Computed values

## Mg<sub>2</sub>Pt<sub>3</sub>O<sub>8</sub> (space group R-3m)
r²SCAN results
average volume per atom: 11.7 A^3/atom

## InZrS<sub>3</sub> (space group P-3m1)
rev-vdW-DF2 results
net magnetic moment μ: 0.00 Bohr magnetons per atom